{"compound": "ordered HfTe1.25S0.75", "space_group": "Cm, monoclinic", "method": "HISS", "remark": "doubtful: it includes the strain energy of another functional's geometry", "enthalpy of mixing ΔH_mix from the P-3m1 end members HfS2 and HfTe2 [meV/atom]": 23.37}
{"compound": "ordered HfTe0.5S1.5", "space_group": "P-3m1, trigonal", "method": "PET-MAD-S 1.6 (machine-learned potential)", "remark": "doubtful: it includes the strain energy of another functional's geometry", "enthalpy of mixing ΔH_mix from the P-3m1 end members HfS2 and HfTe2 [meV/atom]": 4.326}